First-principles data

When an O atom (bonded to 1 Ga and 2 Zn; 2.91 Å from the defect) at an O vacancy with one H 2.3 Å away (charge -1; as H on metal; the missing O was bonded to 2 Ga and 1 Zn; the metals nearest to the vacant site are Zn at 1.2 Å, Ga at 1.7 Å, Ga at 2.5 Å, Ga at 3.0 Å and Ga at 3.1 Å) in a-Ga-Zn-O (cation ratio Ga:Zn = 2:1) is calculated with LAK on r2SCAN geometries (remark: such values missed their lab check; a learned potential made the glass; metals trap two of the electrons), the C_Q(¹⁷O) is 4.05 MHz. We ran r2SCAN+rVV10 on the ZrCl4/TiC(100) adsorption system with a bare substrate (0.82 intact molecules per nm²) (remark: this method missed its lab check) and found that its adsorption energy (negative if bound) is -2.87 eV. When cleavage on the (01-12) plane of SiC in P63mc (4H polytype, a corrugated cut whose sides interlock by 0.10 Å, with C outermost on one side and Si on the other) is calculated with r²SCAN, the rigid decohesion energy at an opening of 1.05 Å is 5.931 J/m2, the rigid decohesion energy at an opening of 1.4 Å is 7.411 J/m2, the rigid decohesion energy at an opening of 1.9 Å is 8.357 J/m2, the rigid decohesion energy at an opening of 2.6 Å is 8.772 J/m2 and the rigid decohesion energy at an opening of 3.6 Å is 8.910 J/m2. We ran r²SCAN on a Zn atom (bonded to 4 O; 3.10 Å from the defect) at an O vacancy (charge +2; the missing O was bonded to 1 In and 3 Zn; nearest metals Zn at 2.2 Å, Zn at 2.4 Å, Zn at 2.4 Å, In at 2.6 Å and Zn at 3.1 Å) in amorphous In-Zn oxide (In:Zn = 1:3) (remark: not checked against measurements; a learned potential made the glass; without the cell's charged background, about 0.2 eV higher per unit of positive charge; with the core hole its sign may differ) and found that its initial-state chemical shift of the Zn 1s binding energy from its mean in the defect-free film is -0.07 eV and its Zn 1s binding energy shift without final-state effects, relative to the same atom in the absence of the defect is 0.00 eV.